DFT results

With mBJ, we obtain for Y3Ta2N5O2 in I4/mmm (at 15 GPa) (remark: doubtful) a hole mass (harmonic mean over directions) of 0.937 m_e.